DFT results

Compound & Space group & Functional & Result \\
\hline
monoclinic Mn2Fe3F15 & C2/c & r2SCAN meta-GGA & formation enthalpy -2.69 eV/atom \\
NiTi7N8 & P21/m & r2SCAN meta-GGA & theoretical density 5.29 g/cm3; energy relative to competing phases 67 meV/atom; crystal binding energy relative to isolated atoms 6.41 eV/atom; density of states at the Fermi energy 0.34 per eV per atom \\
orthorhombic B5C2 & Aea2 & r2SCAN meta-GGA & G 250 GPa; modulus of elasticity in tension 571 GPa \\
cubic Ta2Os6C & Fm-3m & r2SCAN meta-GGA & net spin moment 0.00 μ_B/atom \\